{"formula": "CoNi4Pt3", "sg": "P4/mmm, no. 123", "xc": "DFT-PBEsol", "bulk modulus [GPa]": 247}
{"formula": "zinc aluminum telluride (ZnAl2Te4)", "sg": "P-42m, no. 111", "case": "gallium replacing zinc (GaZn), 1 in every 4 substituted", "xc": "DFT-HSE06", "remark": "doubtful", "net spin moment of the cell [μB]": 0.500, "largest spin moment on one atom [μB]": 0.126}
{"formula": "Co5MoTi6", "sg": "C2/m, no. 12", "case": "iridium replacing cobalt (IrCo) (site 2 of 3), 1 in every 15 substituted", "xc": "DFT-PBEsol", "density of states within about 0.4 eV of the Fermi level [states/eV per atom]": 0.895, "spin polarisation near the Fermi level [%]": 9.25, "net spin moment of the cell [μB]": 5.179, "largest spin moment on one atom [μB]": 0.632}
{"formula": "Mg3Pt7", "sg": "C2/m, no. 12", "case": "(100) surface plane, 6.9 Å slab", "xc": "DFT-r2SCAN", "work function [eV]": 4.1}